compound & functional & remark & result \\
\hline
amorphous Se$_{0.69}$Ge$_{0.25}$P$_{0.06}$ & r²SCAN & a learned potential made the glass & static dielectric constant 8.145 \\
amorphous Ti$_{0.5}$Ta$_{0.26}$Zr$_{0.24}$O$_{2.13}$ & r²SCAN+rVV10 & a learned potential made the glass; this method failed its lab check; its conductivities tend to be low & Allen-Feldman thermal conductivity (100 K) 0.423 W/(m K); Allen-Feldman thermal conductivity (150 K) 0.617 W/(m K); Allen-Feldman thermal conductivity (200 K) 0.762 W/(m K); Allen-Feldman thermal conductivity (250 K) 0.868 W/(m K); Allen-Feldman thermal conductivity (400 K) 1.04 W/(m K); Allen-Feldman thermal conductivity (500 K) 1.10 W/(m K) \\